[PBEsol] trigonal In₃PSb₂ (P3m1, trigonal), germanium-on-antimony substitution (Ge_{Sb}) (site 2 of 2), dopant: Ge, 25%: electronic DOS in a window of about ±0.4 eV centered on the Fermi energy = 0.217 states/eV per atom
[PBE+D3(BJ)] TiPtSTe3 (Pm): electronic DOS in a window of about ±0.4 eV centered on the Fermi energy = 0.282 states/eV per atom
[PBEsol] monoclinic Ag₇Cu₆Al (Pm, monoclinic), neutral silver vacancy (V_{Ag}) (next to 8 Ag, 2 Al and 2 Cu), 28-atom simulation cell: electronic DOS in a window of about ±0.4 eV centered on the Fermi energy = 0.302 states/eV per atom
[rSCAN] tetragonal Fe₂Co₃ (I4/mmm, tetragonal), neutral cobalt vacancy (V_{Co}) (8-fold site), 25-atom simulation cell: electronic DOS in a window of about ±0.4 eV centered on the Fermi energy = 0.480 states/eV per atom, spin polarization near the Fermi level = -44.09 %, total spin magnetic moment of the cell = 53.86 μB, largest single-site spin moment (m_max) = 2.988 μB
[PBEsol] trigonal Pd₂AuSn₂ (P3m1, trigonal) (remark: doubtful): electronic DOS in a window of about ±0.4 eV centered on the Fermi energy = 0.323 states/eV per atom
[PBEsol] hexagonal Mg₂PtSi (P6₃/mmc, hexagonal), neutral platinum on the silicon site (Pt_{Si}), 32-atom simulation cell: electronic DOS in a window of about ±0.4 eV centered on the Fermi energy = 0.188 states/eV per atom
[PBEsol] trigonal Ti₃CN₂ (P-3m1, trigonal): electronic DOS in a window of about ±0.4 eV centered on the Fermi energy = 0.370 states/eV per atom
[PBE] RuIr3O8 (Cmmm), Bi substituting for Ir (site 2 of 2), 1 in 6: electronic DOS in a window of about ±0.4 eV centered on the Fermi energy = 0.527 states/eV per atom